First-principles data

Crystal & Space group & Method & Room-temperature resistivity [μΩ·cm] \\
\hline
BaRh3B2 & P6/mmm & PBEsol & 18.2 \\